Simulation summary

hydroxylated monoclinic ZrO2(-111) surface (4.5 bridging OH/nm²), C atom (in C2H6NZr; bonded to 3 H and N; one of 2 alike) of the adsorbed product of the step O-H* + (O)2Zr(NMe2)2* → (O)3Zr(NMe2)* + HNMe2 (earlier: Zr(NMe2)4 binds at O-H and loses NMe2 as HNMe2, then the grafted group loses NMe2 as HNMe2 to another O-H), adsorbed at an areal density of 0.75/nm² by HSE06 ΔSCF on r²SCAN+rVV10 geometries (remark: not checked against measurements; the product may have lower forms) → C 1s core-level shift (CLS) vs. gas-phase Zr(NMe2)4 C bonded to 3 H and N, mean of 8 alike atoms -0.86 eV
fluorinated monoclinic HfO2(001) surface with 7.6 bridging F atoms per nm², C atom (in C2H5O; bonded to 2 H, O and C) of reacted Si(OEt)4 (split into C6H15O3Si (on Hf and O) and C2H5O (on Hf)), adsorbed at an areal density of 0.95/nm² by HSE06 ΔSCF on r²SCAN+rVV10 geometries (remark: not checked against measurements; one of several forms of this termination; the surface is metastable, as it has a lower form; other products may be lower) → ΔEB C 1s (ref. C bonded to 2 H, O and C in gaseous TEOS) -0.51 eV
bare Ru(0001), C atom (bonded to 3 H and C) of intact adsorbed Si(nPr)(OMe)3, coverage 0.63 per nm² by PBEsol ΔSCF on r²SCAN+rVV10 geometries (remark: not checked against measurements) → core-level C 1s binding-energy shift (relative to C bonded to 3 H and C in gaseous Si(nPr)(OMe)3, after adding the adsorbate-free surface's work function) -0.90 eV
NH2/NH3-terminated GaN(0001) (3:1, one adsorbate on each top Ga atom), C atom (in C2H3O2, which has no bond to the surface; bonded to 3 H and C) of reacted acetic acid (split into C2H3O2 (with no bond to the surface) and H (on N)), adsorbed at an areal density of 0.95/nm² by PBEsol ΔSCF on r²SCAN+rVV10 geometries (remark: not checked against measurements; the slab has an unscreened polarization field; other products may be lower) → C 1s core-level shift with respect to C bound to 3 H and another C in gaseous AcOH -2.67 eV
a-Al2O3 (7.2 OH/nm²), C atom (bonded to H, 2 C and Zr; one of 5 alike) of intact adsorbed ZrCp(NMe2)3, adsorbed at an areal density of 0.45/nm² by HSE06 ΔSCF on r²SCAN+rVV10 geometries (remark: not checked against measurements; one small patch, and a learned potential made the glass; the surface is metastable, as it has a lower form; at best metastable, as a reacted form is lower; a bond of the surface opens) → C 1s BE shift referenced to C bonded to H, 2 C and Zr in gas-phase ZrCp(NMe2)3 0.43 eV
a-SiO2 (4.1 OH/nm²), C atom (in a molecule with no bond to the surface; bonded to 3 C and Ru; one of 3 alike) of intact adsorbed (2,4-dimethylpentadienyl)(ethylcyclopentadienyl)ruthenium, adsorbed at an areal density of 0.69/nm² by r²SCAN ΔSCF on r²SCAN+rVV10 geometries (remark: not checked against measurements; one small patch, and a learned potential made the glass; the surface is metastable, as it has a lower form) → core-level C 1s binding-energy shift (relative to C bonded to 3 C and Ru in gaseous Ru(EtCp)(dmpd), a mean over 3 such atoms) 0.21 eV, initial-state part of the C 1s shift (relative to C bonded to 3 C and Ru in gaseous Ru(EtCp)(dmpd), a mean over 3 such atoms) 0.78 eV, final-state (screening) part of the C 1s shift (relative to C bonded to 3 C and Ru in gaseous Ru(EtCp)(dmpd), a mean over 3 such atoms) -0.57 eV
bare Ge(100), with buckled dimers (p(2×2)), C atom (bonded to H, C and N; C-C 1.36 Å, C-N 1.38 Å) of intact adsorbed pyrrole, coverage 0.78 per nm² by PBEsol ΔSCF on r²SCAN+rVV10 geometries (remark: not checked against measurements; less sure, as electrons probably drifted into a level that the hole pulls down) → core-level C 1s binding-energy shift (relative to C bonded to H, N and C in gaseous pyrrole) -0.49 eV
4H-SiC in P63mc, Sc on Si's site next to interstitial F, 4H polytype, charge -2, on the Si site with 4 C at 1.88 to 1.89 Å, atom: C with 3 Si at 1.77 to 1.87 Å, 1 Sc at 2.15 Å and 1 F at 2.25 Å, 2.1 Å from the defect by PBEsol ΔSCF on r²SCAN geometries (remark: such values missed their lab check) → ΔEB(C 1s) relative to the same site in the perfect lattice -2.06 eV, ΔEB(C 1s) relative to the perfect-crystal C site average -2.09 eV